{"formula": "amorphous Ga2O3", "case": "Ga atom (neighbours O at 1.85, 1.87 and 1.89 Å; nearest metal Ga at 2.86 Å; 1.81 Å from the defect) with the most spin in its sphere at an O vacancy holding one H (charge 0; as H on metal; the missing O was bonded to 3 Ga; nearest metals Ga at 1.7 Å, Ga at 1.8 Å, Ga at 2.1 Å, Ga at 3.4 Å and Ga at 3.4 Å)", "xc": "LAK on r²SCAN geometries", "remark": "not checked against measurements; a learned potential made the glass; the isotropic part lacks core polarization; this form is never the stable one in HSE06", "isotropic ⁶⁹Ga hyperfine coupling [MHz]": 2622, "principal ⁶⁹Ga hyperfine value (smallest in size) [MHz]": 2543, "principal ⁶⁹Ga hyperfine value (middle in size) [MHz]": 2547, "principal ⁶⁹Ga hyperfine value (largest in size) [MHz]": 2777}
{"formula": "a-InGaZnO₄ (cooling rate 3 K/ps)", "case": "Ga atom (neighbours O at 1.87, 1.88, 1.89, 1.96 and 1.98 Å; nearest metal Zn at 2.82 Å; 4.97 Å from the defect) at an O vacancy (charge +1; the missing O was bonded to 2 Ga and 2 Zn; nearest metals Ga at 1.8 Å, Zn at 2.0 Å, Zn at 2.3 Å, Ga at 2.4 Å and Ga at 3.6 Å)", "xc": "r2SCAN meta-GGA", "remark": "not checked against measurements; a learned potential made the glass; this method's Ga and In couplings were 30 to 70% too small in two measured radicals; the isotropic part lacks core polarization; this form is never the stable one in HSE06", "isotropic ⁶⁹Ga hyperfine coupling [MHz]": 62.7, "principal ⁶⁹Ga hyperfine value (smallest in size) [MHz]": 58.7, "principal ⁶⁹Ga hyperfine value (middle in size) [MHz]": 59.6, "principal ⁶⁹Ga hyperfine value (largest in size) [MHz]": 69.9}
{"formula": "amorphous ternary oxide containing gallium and zinc in a mole ratio of 5 to 1", "case": "Ga atom (neighbours O at 1.85, 1.86, 1.86 and 1.87 Å; nearest metal Ga at 3.11 Å; 1.67 Å from the defect) at an O vacancy (charge +1; the missing O was bonded to 2 Ga and 1 Zn; nearest metals Ga at 1.7 Å, Ga at 2.5 Å, Zn at 2.8 Å, Ga at 3.4 Å and Ga at 3.6 Å)", "xc": "r2SCAN meta-GGA", "remark": "not checked against measurements; a learned potential made the glass; it may ionize in a larger cell; this method's Ga and In couplings were 30 to 70% too small in two measured radicals; the isotropic part lacks core polarization; this form is never the stable one in HSE06", "isotropic ⁶⁹Ga hyperfine coupling [MHz]": 257, "principal ⁶⁹Ga hyperfine value (smallest in size) [MHz]": 252, "principal ⁶⁹Ga hyperfine value (middle in size) [MHz]": 252, "principal ⁶⁹Ga hyperfine value (largest in size) [MHz]": 267}
{"formula": "amorphous In-Ga-Zn-O (In:Ga:Zn = 1:4:1)", "case": "Ga atom (neighbours O at 1.85, 1.87, 1.89, 2.00 and 2.17 Å; nearest metal Ga at 2.92 Å; 4.64 Å from the defect) at an O vacancy (charge +1; the missing O was bonded to 1 In, 2 Ga and 1 Zn; nearest metals Ga at 1.8 Å, In at 2.3 Å, Zn at 2.7 Å, Ga at 2.8 Å and Zn at 3.2 Å)", "xc": "HSE06 on r²SCAN geometries", "remark": "not checked against measurements; a learned potential made the glass; this method's Ga and In couplings were 30 to 70% too small in two measured radicals; the isotropic part lacks core polarization; this form is never the stable one in HSE06", "isotropic ⁶⁹Ga hyperfine coupling [MHz]": 131, "principal ⁶⁹Ga hyperfine value (smallest in size) [MHz]": 127, "principal ⁶⁹Ga hyperfine value (middle in size) [MHz]": 127, "principal ⁶⁹Ga hyperfine value (largest in size) [MHz]": 138}
{"formula": "amorphous In-Ga oxide (In:Ga = 1:5)", "case": "Ga atom (neighbours O at 1.81, 1.84 and 1.87 Å; nearest metal Ga at 2.80 Å; 1.69 Å from the defect) with the most spin in its sphere at an O vacancy (charge +1; the missing O was bonded to 3 Ga; nearest metals Ga at 1.7 Å, Ga at 1.9 Å, Ga at 2.3 Å, In at 3.5 Å and Ga at 3.7 Å)", "xc": "LAK on r²SCAN geometries", "remark": "not checked against measurements; a learned potential made the glass; the isotropic part lacks core polarization; this form is never the stable one in HSE06", "isotropic ⁶⁹Ga hyperfine coupling [MHz]": 1222, "principal ⁶⁹Ga hyperfine value (smallest in size) [MHz]": 1152, "principal ⁶⁹Ga hyperfine value (middle in size) [MHz]": 1155, "principal ⁶⁹Ga hyperfine value (largest in size) [MHz]": 1361}
{"formula": "amorphous In-Ga-Zn-O (In:Ga:Zn = 1:3:2)", "case": "Ga atom (neighbours O at 1.81, 1.88, 1.92 and 1.92 Å; H at 2.00 Å; nearest metal Ga at 2.86 Å; 1.89 Å from the defect) at an O vacancy holding one H (charge 0; as H on metal; the missing O was bonded to 3 Ga; nearest metals Ga at 1.9 Å, Ga at 1.9 Å, Ga at 2.5 Å, Ga at 3.3 Å and Ga at 3.3 Å)", "xc": "HSE06 on r²SCAN geometries", "remark": "not checked against measurements; a learned potential made the glass; this method's Ga and In couplings were 30 to 70% too small in two measured radicals; the isotropic part lacks core polarization; this form is never the stable one in HSE06", "isotropic ⁶⁹Ga hyperfine coupling [MHz]": 63.5, "principal ⁶⁹Ga hyperfine value (smallest in size) [MHz]": 59.9, "principal ⁶⁹Ga hyperfine value (middle in size) [MHz]": 60.1, "principal ⁶⁹Ga hyperfine value (largest in size) [MHz]": 70.6}
{"formula": "amorphous Ga-Zn oxide (Ga:Zn = 1:1)", "case": "Ga atom (neighbours O at 1.81, 1.82 and 1.90 Å; nearest metal Zn at 2.72 Å; 1.73 Å from the defect) with the most spin in its sphere at an O vacancy holding one H (charge 0; as H on metal; the missing O was bonded to 2 Ga and 2 Zn; nearest metals Ga at 1.6 Å, Ga at 1.7 Å, Zn at 2.1 Å, Zn at 2.4 Å and Zn at 2.9 Å)", "xc": "LAK on r²SCAN geometries", "remark": "not checked against measurements; a learned potential made the glass; the isotropic part lacks core polarization; this form is never the stable one in HSE06", "isotropic ⁶⁹Ga hyperfine coupling [MHz]": 789, "principal ⁶⁹Ga hyperfine value (smallest in size) [MHz]": 745, "principal ⁶⁹Ga hyperfine value (middle in size) [MHz]": 747, "principal ⁶⁹Ga hyperfine value (largest in size) [MHz]": 874}
{"formula": "amorphous Ga-Zn oxide (Ga:Zn = 2:1)", "case": "metal with the most spin at an O vacancy holding one H (charge 0; with one electron trapped on metals)", "xc": "r2SCAN meta-GGA", "remark": "not checked against measurements; a learned potential made the glass; this method's Ga and In couplings were 30 to 70% too small in two measured radicals; the isotropic part lacks core polarization; such forms are almost never the stable ones; some sites may ionize in a larger cell", "isotropic ⁶⁹Ga hyperfine coupling (mean over 13 sites where that is Ga) [MHz]": 2181, "isotropic ⁶⁹Ga hyperfine coupling (lowest of 13 sites where that is Ga) [MHz]": 1029, "isotropic ⁶⁹Ga hyperfine coupling (highest of 13 sites where that is Ga) [MHz]": 3691, "scatter (1σ) of the isotropic ⁶⁹Ga hyperfine coupling (over 13 sites where that is Ga) [MHz]": 918}